First-principles data

When a Zn–Ti defect pair (Zn_Ga–Ti_Ga) in β-Ga2O3 (space group C2/m) (charge +1, spin 1/2, on the Ga site with 4 O at a mean 1.84 Å and the Ga site with 6 O at a mean 2.00 Å, about C1 symmetry, nucleus: O with 3 Ga at 1.87 to 2.01 Å, 2.43 Å from the atom with the most spin) is calculated with HSE, the isotropic ¹⁷O hyperfine coupling a is -47.6 MHz, the axial ¹⁷O hyperfine coupling b (A∥ = a + 2b) is -36.9 MHz, the quadrupole coupling eQVzz/h of ¹⁷O is 1.49 MHz, the field-gradient asymmetry η is 0.05, the net spin on the atom (in its Voronoi cell) is 0.217 electrons and the net s spin on the atom (in its PAW sphere) is 0.007 electrons.
When a F–Pt defect pair (F_i–Pt_Si) in diamond cubic Si (space group Fd-3m) (energetically preferred configuration in each charge state) is calculated with HSE (remark: a charge isn't stable at this strain), the change in formation energy at a hydrostatic volume change of -1.5% (charge 0) is 105 meV, the change in formation energy at -2% biaxial strain in the (001) plane in the most favourable orientation (charge 0) is -40 meV and the change in formation energy at -1% strain under uniaxial stress along [110] in the most favourable orientation (charge 0) is -12 meV.
We ran rev-vdW-DF2 on an ordered monolayer of the carboxylic acid C7H6O2 (R-COOH → RCOO* + H*, R = phenyl, H* on a surface anion) on clean wz-ZnO(10-10) surface (2-molecule cell, 2.39 molecules/nm²) and found that its mean number of bonds to the surface is 2 per molecule and its mean bond length from the molecule's O to the surface's Zn is 2.01 Å.
When an extra Sr atom in porous organosilicate glass (SiCOH) with two methyl groups to three Si (charge +2, Fermi level at mid-gap, mean over cells' lowest sites) is calculated with DD-PBE0 on r2SCAN geometries (remark: not checked against measurements; the glass is a bond-switching model), the solution energy (against a free Sr atom) is -4.28 eV.